Calculated properties

We ran r²SCAN on the (010) surface of Ir3B2 (Fdd2) (9.0 Å thick film) and found that its D(E) averaged from about 0.2 eV below to about 0.2 eV above EF is 0.588 states/eV per atom.
We ran HSE on a neutral vacancy on the selenium sublattice (next to 4 Ni) in PdNi5Se8 (I-4m2) (28-atom simulation cell, with respect to the elemental phases) (remark: doubtful: it includes the strain energy of another functional's geometry) and found that its energy of formation is 1.24 eV.
When BaLaTi2O6 (P4/mmm) is calculated with GGA-PBEsol, the D(E) averaged from about 0.4 eV below to about 0.4 eV above EF is 0.259 states/eV per atom.
We ran r²SCAN on Hf3Nb3Si2 (R-3) and found that its cell length a is 7.413 Å, its unit-cell parameter c is 18.07 Å, its density ρ is 10.08 g/cm3, its average nearest-neighbor distance is 2.628 Å and its mean bond length at the Si site for 12-fold coordination is 2.927 Å.
We ran HSE on an osmium substitutional on iridium in TaIrSi (F-43m) (sublattice concentration 1/16) (remark: doubtful: it includes the strain energy of another functional's geometry) and found that its energy of substitution is 1.93 eV.
When the (100) surface of IrCu3 (P4/nmm) (6.7 Å thick film) is calculated with r²SCAN, the surface energy per unit area is 2.19 J m-2.
We ran SevenNet-0+D3(BJ) (machine-learned potential) on Y2Ge2O7 (P43212) and found that its GH is 52.42 GPa, its VRH Young's modulus is 139.4 GPa, its elastic tensor component C11 is 239.0 GPa, its elastic tensor component C12 is 85.97 GPa, its elastic tensor component C13 is 81.75 GPa and its elastic tensor component C33 is 249.7 GPa.
We ran AM05 on a neutral vacancy on the lanthanum sublattice in LaPtSi2 (Cmcm) (32-atom supercell) and found that its D(E) averaged from about 0.4 eV below to about 0.4 eV above EF is 0.414 states/eV per atom.
We ran GAM on ZnGa2Se4 (Fd-3m) and found that its heat of formation is -0.33 eV/atom.
When a neutral vacancy on the hafnium sublattice in Mg2HfGa5 (P-1) (32-atom supercell) is calculated with r²SCAN, the D(E) averaged from about 0.4 eV below to about 0.4 eV above EF is 0.344 states/eV per atom.
We ran HSE12 on a sheet of ScSiSe3 (R-3) (4 layers) and found that its theoretical bandgap is 2.36 eV.
We ran TM on a free-standing 2D crystal of ZrBrCl and found that its electron affinity is 3.87 eV.
We ran GGA-PBEsol on a (110) slab of SrTcO3 (ca. 10 Å thick, in the ordered crystal's own setting, outermost O sites occupied by Se) and found that its electron affinity is 4.27 eV.
We ran PET-OMAD-S (machine-learned potential) on a neutral Te vacancy in La2PTe (R-3m) (28-atom cell, from the pure elements) and found that its energy of formation is 3.02 eV.
When LaIrCoSi2 (I-4m2) is calculated with r²SCAN, the cell length a is 4.034 Å and the unit-cell parameter c is 10.40 Å.
We ran GGA-PBEsol on Ru2AgCu3 (Amm2) and found that its B0 is 198 GPa.